First-principles data

Formula, System, Functional, Remark, Result
Si(110) surface with its remaining dangling bonds terminated by H, "reaction Si2H6(g) → Si2H5* + H* (dissociative adsorption; Si2H5 goes to the Ge atom and H to the Si atom) at two bonded surface atoms (bare Si and bare Ge), 1.25 nm² supercell", RPBE//r2SCAN+rVV10, r2SCAN+rVV10 missed its lab check on barriers, activation barrier (from the adsorbed state) 0.39 eV; transition-state energy (relative to the separated reactants) 0.62 eV; reverse barrier 1.81 eV; overall barrier (largest rise from any state to a later one) 0.62 eV
"h-BN-like GaN with 16.7% B substitution on the cation sublattice, layers constrained to be planar", "on a wurtzite-phase (0001) template at +3% epitaxial strain, single quasirandom Ga₄₀B₈N₄₈ supercell", r²SCAN, not checked against measurements, energy relative to the wurtzite film 356.2 meV per formula unit
neutral Ca atom interacting with a neutral Cs atom in vacuum, "lowest-energy electronic solution found, classical scattering integral over the repulsive part of the pair potential, energy as ECM", scalar-relativistic ωB97M-V, not checked against measurements, momentum-transfer cross section (at 100 eV) 5.29 Å²; momentum-transfer cross section (at 300 eV) 3.05 Å²; momentum-transfer cross section (at 1000 eV) 1.49 Å²; momentum-transfer cross section (at 3000 eV) 0.738 Å²
gas-phase reaction Zr(N(CH3)2)3Cp → Zr(N(CH3)2)2Cp + N(CH3)2, -, optB88-vdW//PBE0-D3(BJ), not checked against measurements, reaction enthalpy at 298 K 344.0 kJ/mol
amorphous SiC:H dielectric whose H atomic fraction is 42% (represented by Si₄₀C₄₄H₆₀), "reaction Si-C + HF → Si-F + H-C of one molecule with one Si-C bond, for cleavage of one typical Si–C bond of length 1.92 Å, Si center bound to 4 C, departing C bound to 2 H and 2 Si, angles at C of 103°, 109° and 120° to the bond", r2SCAN+rVV10, not checked against measurements; the glass is a bond-switching model, energy of the molecule beside the bond before it reacts (relative to the free gas and the empty glass) 0.40 eV
amorphous InGaZnO4 of low density (4.75 g/cm³), "O atom (bonded to 1 In, 1 Ga and 2 Zn; 3.79 Å from the defect) at interstitial H (charge +1; as a hydroxyl; nearest metals In at 2.6 Å, In at 2.6 Å, In at 3.0 Å, Ga at 3.0 Å and Zn at 3.3 Å)", LAK on r2SCAN geometries, such values missed their lab check; a learned potential made the glass, quadrupole coupling C_Q of ¹⁷O 2.91 MHz
reaction SnH₂(NH₂)₂(g) + e⁻ → SnH₂(NH₂)(g) + NH₂⁺(g) + 2e⁻, -, B2GP-PLYP-D3(BJ)//ωB97X-D3(BJ), not checked against measurements, thermochemical threshold energy at 0 K 14.19 eV
the gas-phase dissociation BCl(NMe2) → B(NMe2) + Cl, -, B2GP-PLYP-D3(BJ)//ωB97X-D3(BJ), not checked against measurements, bond dissociation energy at 0 K 3.78 eV
an isolated pair of neutral Al and Xe atoms, "lowest electronic state found, relative to the separate atoms", scalar-relativistic MP2, not checked against measurements, interaction energy (1.2 Å apart) 67.81 eV; interaction energy (1.3 Å apart) 49.06 eV; interaction energy (1.4 Å apart) 35.39 eV; interaction energy (1.5 Å apart) 25.40 eV; interaction energy (1.6 Å apart) 18.17 eV; interaction energy (1.8 Å apart) 9.303 eV
3C-silicon carbide, "W dopant on a Si site (W_Si), ground-state configuration in each charge state", HSE, not checked against measurements, "isotropic principal value of the elastic dipole (positive if it expands the crystal) (charge +2, Fermi level at the valence band top) 8.0 eV"
monoclinic HfO₂(-111) hydroxylated to 2.3 bridged and 2.3 terminal OH groups/nm², "Cl atom (bonded to Hf of the surface; accepting an H bond from O) of reacted SiH3Cl (split into SiH3 (on Hf and O) and Cl (on Hf)), adsorbed at a surface density of 0.76 × 10¹⁴ per cm²", PBEsol ΔSCF on r2SCAN+rVV10 geometries, "its lab check passed, but had no case like this; other products may be lower", "core-level Cl 2p3/2 binding energy (from the vacuum level of the adsorbate-free surface, calibrated to one measured line) 202.87 eV"
"single W atom on a freestanding h-BN sheet, one layer thick, with a divacancy", at its final position after adsorption, r2SCAN+rVV10, -, Bader charge of W 1.20 e; Hirshfeld moment of W 1.64 μB; net spin moment 2 μB; shortest W-N distance 1.95 Å; shortest W-B distance 2.12 Å
electron-attachment-induced cleavage of vapor-phase NiPr₂ into neutral (CH₃)₂CHNC(CH₃)₂ and the atomic hydrogen anion, parent molecule: diisopropylaminyl radical, ωB97M-V//ωB97X-D3(BJ), not checked against measurements, thermochemical threshold energy at 0 K 0.43 eV
CH₃N* → CH₂N* + H* on Ni/Si-terminated NiSi(111), -, RPBE//rev-vdW-DF2, -, activation barrier from the adsorbed reactant 1.11 eV
reactant complex of the gas-phase oxidative addition Ir(acac)(CO) + CH3CH2I → Ir(C2H5)(acac)I(CO), singlet; acac: acetylacetonate, PBE0-D3(BJ)//ωB97X-D3(BJ), not checked against measurements, enthalpy at 298 K relative to the separated reactants -153.2 kJ/mol
monoclinic (P21/c) Hf0.5Zr0.5O2 with Al on 3.12% of the cation sites and F on 1.56% of the anion sites, "stress-free, one quasi-random Zr16Hf15AlO63F cell", DFT-LDA, not checked against measurements, shortest edge of the pseudocubic cell 5.062 Å; middle edge of the pseudocubic cell 5.143 Å; longest edge of the pseudocubic cell 5.237 Å
reaction Ru(EtCp)(dmpd)* + O* → Ru(CH3C(CH)CHC(CH2)CH3)(EtCp)* + OH* on Ru(10-15), "dmpd: 2,4-dimethylpentadienyl", RPBE//rev-vdW-DF2, a lower minimum lies just before the saddle, activation barrier from the separately adsorbed reactants 0.82 eV
a-InGaZnO (In:Ga:Zn = 3:1:2), "O atom (bonded to 4 In at 2.20 to 2.39 Å), defect-free quenched configuration #7", r²SCAN, such values missed their lab check; a learned potential made the glass, quadrupole coupling C_Q of ¹⁷O 3.43 MHz; field-gradient asymmetry η 0.61
a-InGaZnO (In:Ga:Zn = 5:1:6), "Zn atom (bonded to 4 O at 1.90 to 2.06 Å) (the higher in coupling of 2 such), defect-free quenched configuration #2", r²SCAN, such values missed their lab check; a learned potential made the glass, quadrupole coupling C_Q of ⁶⁷Zn 21.3 MHz; field-gradient asymmetry η 0.59
neutral Sn atom interacting with a neutral Hf atom in vacuum, "lowest electronic state found, head-on collision, vs. center-of-mass energy", scalar-relativistic LDA, not checked against measurements, distance of closest approach (at 300 eV) 0.975 Å; distance of closest approach (at 1000 eV) 0.733 Å; distance of closest approach (at 3000 eV) 0.540 Å
aluminum atom replacing gallium in a free-standing GaTe monolayer, -, dielectric-dependent range-separated hybrid r2SCAN, the defect holds the carrier little better than the perfect sheet does; such values missed their lab check, transition level above valence band (+1/0) 0.06 eV; transition level below conduction band (+1/0) 2.78 eV; transition level relative to the vacuum level (+1/0) -6.03 eV
gas-phase dissociative electron attachment e⁻ + Rh(C5Me5) → Rh + C5Me5⁻, -, B2GP-PLYP-D3(BJ)//ωB97X-D3(BJ), not checked against measurements; a ground state's spin is unsure; an atom's spin-orbit lowering may be too small, thermochemical threshold energy at 0 K 1.79 eV
short-circuited thin-film capacitor of (001)-oriented P4mm PbTiO₃ contacted by the RuO₂ planes of two SrRuO₃(001) electrodes, "17 cation planes thick, ending in PbO, cubic perovskite SrRuO3 strained to fit the film, abrupt single-domain model, with Sr in place of all the outermost cations at its top interface, polarized away from the top interface", r2SCAN+rVV10, "not checked against measurements; sensitive to spin; a band edge is near the Fermi level in r2SCAN+rVV10, so carriers may spill into the film", out-of-plane electric field in the film (negative if it opposes the polarization) -4.6 MV/cm
transition state for O penetration into the Ir(111) surface, "the most weakly bound atom of an adsorbed layer of 10.3 O atoms/nm² (6 per cell), with the others left on the surface, between its most stable site up to 2.15 Å deep and that 2.15 to 4.3 Å deep", rev-vdW-DF2, -, "largest displacement of a host atom (in the cell, from all its O atoms together) 0.63 Å; strain energy of the host lattice (in the cell, from all its O atoms together) 2.92 eV"